At the r2SCAN+rVV10 level, Be:ZrO₂ in the antipolar Pbca phase, 3.12 cation% Be, with compensating V_O on 1.56% of O sites (in-plane cell vectors of the polar phase's (001) plane scaled by -2% biaxial strain, own orientation of lowest energy, one special quasi-random Zr₃₁BeO₆₃ cell) shows an effective coordination number of Be of 3.0, a mean bond length of Be of 1.570 Å, an effective coordination number of Zr of 6.7, a mean bond length of Zr of 2.147 Å, an effective coordination number of O of 3.3 and a mean bond length of O of 2.116 Å.

According to r2SCAN+rVV10, the band of the antisymmetric N-H stretch of NH2 bonded to Si (one mode per cell) at the reacting site before the step N-H* + N-Hf(NH2)3* → (N)2Hf(NH2)2* + NH3 (earlier: HfCl4 binds at N-H and loses Cl as HCl, then NH3 replaces the grafted group's Cl with NH2, releasing HCl (three times)) on β-Si3N4(0001) with 6.0 NH2 and 6.0 NH per nm² (1.5 nm² cell) (remark: not checked against measurements) has an infrared intensity (per cell, field normal to the surface) of 0.4 km/mol.

At the rev-vdW-DF2 level, the reaction SiH2Cl2* → SiHCl2* + H* on Si-terminated PtSi(011) (axes b < a < c) precovered with 4.4 PF3 per nm² (A = 1.58 nm²) (remark: this method missed its lab check on clean surfaces' barriers; the layer has a lower arrangement that the search missed; the barrier may be too high, as the path starts above the reactants' lowest state; the layer rearranges into a higher form than its reference, and a lower one may exist; the search may have missed a lower arrangement of the layer) shows an activation barrier from the adsorbed reactant of 0.92 eV, an energy of the transition state relative to the gas-phase reactant of 0.67 eV and an energy of the transition state less that on the clean surface, both relative to the gas of 0.70 eV.

At the HSE06 (relaxed in HSE06) level, interstitial H in amorphous In-Ga-Sn-Zn oxide (In:Ga:Sn:Zn = 2:1:1:2) (remark: a learned potential made the glass; not checked against measurements; some of its traps are shallow in r2SCAN, and may ionise in a larger cell) shows a standard deviation over sites of the energy as a hydroxyl beside two trapped electrons less that as a hydride (charge -1) of 0.41 eV.

According to r2SCAN on HSE06 geometries, a nearest-neighbor N_{O}–Sc_{Hf} pair in monoclinic HfO₂ (charge +1, spin 1/2, on the O site with 3 Hf at a mean 2.08 Å, about C1 symmetry, nucleus: N with 1 O at 1.39 Å, 1 Sc at 2.13 Å and 1 Hf at 2.22 Å, part of the defect and with the most spin) has a quadrupole coupling eQVzz/h of ¹⁴N of -7.29 MHz and a net spin on the atom (in its Voronoi cell) of 0.777 electrons.

According to DD-r2SCAN, a nearest-neighbor As_{Si}–Ga_{Si} pair in quartz (SiO₂) (P3₂21, #154) (lowest-energy configuration for each charge state) (remark: the supercell may bias an open shell's anisotropy; not checked against measurements) has a lowest principal value of the elastic dipole (positive if it expands the crystal) (charge +1, Fermi level at the valence band top) of -3.1 eV, a middle principal value of the elastic dipole (positive if it expands the crystal) (charge +1, Fermi level at the valence band top) of 0.9 eV and a highest principal value of the elastic dipole (positive if it expands the crystal) (charge +1, Fermi level at the valence band top) of 4.2 eV.

According to HSE06, H_i near the interface of Al₀.₅Ga₀.₅N grown pseudomorphically on GaN(0001) (0.1 Å into the Al0.5Ga0.5N from interface 2, the N face, (000-1), of GaN against Al0.5Ga0.5N, bonded to 1 Ga + 1 N at charge +1, bonded to 2 Al + 1 Ga at charge -1) (remark: one site in one model; this method missed its lab check) has a transition level above valence band of GaN (+1/-1) of 2.70 eV, a transition level below conduction band of GaN (+1/-1) of 0.52 eV, a transition level above valence band of Al0.5Ga0.5N (+1/-1) of 3.04 eV and a transition level below conduction band of Al0.5Ga0.5N (+1/-1) of 1.11 eV.

According to DD-PBE0 on r2SCAN geometries, Sb interstitial in a-La₂O₃ (Fermi energy at midgap) (remark: not checked against measurements; a learned potential made the glass; this method may prefer other sites) has a most stable charge state of 3 e.